Simulation summary

| Compound | Symmetry | System | Theory | Remark | Result |
|---|---|---|---|---|---|
| cubic ZrFeRhGa | F-43m | (001) biaxial strain, ε = +0.75% | HSEsol | doubtful | calculated minimum direct band gap 0.721 eV |
| BeCd3Te3S | Cm | - | r2SCAN+D3(BJ)-ATM | - | calculated minimum direct band gap 1.471 eV |
| tetragonal MgGa2GeN4 | I-42m | uniaxial [001] strain of -0.5% | GLLB-SC | - | calculated minimum direct band gap 3.678 eV |
| orthorhombic In3GaP3As | Amm2 | - | HISS+SOC | - | calculated minimum direct band gap 1.604 eV |
| Ga2Sb2Te5Se | Cm | - | r2SCAN+D4+SOC | - | calculated minimum direct band gap 0.722 eV |
| InGa2AlSb2As2 | Cm | -3% uniaxial strain along [001] | SCAN | - | calculated minimum direct band gap 0.258 eV |
| rhombohedral BSiPN4 | R3 | - | PBEsol+D3 | - | calculated minimum direct band gap 4.422 eV |
| tetragonal CuHg2InSe4 | I-4 | (001) biaxial strain, ε = +0.5% | HISS | - | calculated minimum direct band gap 0.706 eV; strain energy E_s 0.273 meV atom⁻¹; average in-plane normal stress (+ tensile, − compressive) 0.339 GPa |